Simulation summary

Task: estimate the binary-encounter-Bethe (BEB) theory on Hartree-Fock orbitals with an ωB97M-V threshold result for gaseous IrCp(CNMe) (name: (cyclopentadienyl)(methyl isocyanide)iridium) (remark: not checked against measurements; Hartree-Fock's electronic state may differ from DFT's; a ground state's spin is unsure).
Answer: maximum total electron ionization cross section σ_max 23.9 Å² and peak position of the electron-impact ionization cross section 73 eV

Task: estimate the binary-encounter-Bethe (BEB) theory on Hartree-Fock orbitals with an ωB97M-V threshold result for gaseous AlMe2(NH3) (name: amminedimethylaluminium) (remark: not checked against measurements).
Answer: maximum total electron ionization cross section σ_max 13.3 Å² and peak position of the electron-impact ionization cross section 63 eV

Task: estimate the binary-encounter-Bethe (BEB) theory on Hartree-Fock orbitals with an ωB97M-V threshold result for gaseous RhCp(NCMe) (name: (acetonitrile)(cyclopentadienyl)rhodium) (remark: not checked against measurements; Hartree-Fock's electronic state may differ from DFT's).
Answer: maximum total electron ionization cross section σ_max 24.4 Å² and peak position of the electron-impact ionization cross section 74 eV

Task: estimate the binary-encounter-Bethe (BEB) theory on Hartree-Fock orbitals with an ωB97M-V threshold result for gaseous CFCl2 (name: dichlorofluoromethyl radical).
Answer: maximum total electron ionization cross section σ_max 8.27 Å²

Task: estimate the binary-encounter-Bethe (BEB) theory on Hartree-Fock orbitals with an ωB97M-V threshold result for gaseous GeCp(OH) (name: (cyclopentadienyl)(hydroxo)germanium) (remark: not checked against measurements).
Answer: maximum total electron ionization cross section σ_max 16.0 Å² and peak position of the electron-impact ionization cross section 72 eV

Q: What does binary-encounter-Bethe (BEB) theory on Hartree-Fock orbitals with an ωB97M-V threshold give for gaseous RuCl2(CO)2 (name: dicarbonyldichlororuthenium) (remark: not checked against measurements; Hartree-Fock's electronic state may differ from DFT's)?
A: The maximum total electron ionization cross section σ_max is 15.5 Å² and the peak position of the electron-impact ionization cross section is 82 eV.

Q: What does binary-encounter-Bethe (BEB) theory on Hartree-Fock orbitals with an ωB97M-V threshold give for gaseous GeH3(vinyl) (name: vinylgermane) (remark: not checked against measurements)?
A: The maximum total electron ionization cross section σ_max is 9.25 Å² and the peak position of the electron-impact ionization cross section is 66 eV.

Q: What does binary-encounter-Bethe (BEB) theory on Hartree-Fock orbitals with an ωB97M-V threshold give for gaseous IrF6 (name: iridium hexafluoride) (remark: not checked against measurements; its ionization threshold is unsure; Hartree-Fock's electronic state may differ from DFT's)?
A: The maximum total electron ionization cross section σ_max is 9.40 Å² and the peak position of the electron-impact ionization cross section is 126 eV.

Q: What does binary-encounter-Bethe (BEB) theory on Hartree-Fock orbitals with an ωB97M-V threshold give for gaseous Hf(SiCl3)Cl3 (name: trichloro(trichlorosilyl)hafnium) (remark: not checked against measurements; Hartree-Fock's electronic state may differ from DFT's)?
A: The maximum total electron ionization cross section σ_max is 23.5 Å² and the peak position of the electron-impact ionization cross section is 72 eV.

Q: What does binary-encounter-Bethe (BEB) theory on Hartree-Fock orbitals with an ωB97M-V threshold give for gaseous AlHCl (name: chlorohydridoaluminium) (remark: not checked against measurements)?
A: The maximum total electron ionization cross section σ_max is 7.03 Å² and the peak position of the electron-impact ionization cross section is 58 eV.

Q: What does binary-encounter-Bethe (BEB) theory on Hartree-Fock orbitals with an ωB97M-V threshold give for gaseous BEt3 (name: triethylborane) (remark: not checked against measurements)?
A: The maximum total electron ionization cross section σ_max is 18.9 Å² and the peak position of the electron-impact ionization cross section is 74 eV.

Task: estimate the binary-encounter-Bethe (BEB) theory on Hartree-Fock orbitals with an ωB97M-V threshold result for gaseous SnMe(vinyl) (name: methyl(vinyl)tin) (remark: not checked against measurements).
Answer: maximum total electron ionization cross section σ_max 12.6 Å² and peak position of the electron-impact ionization cross section 62 eV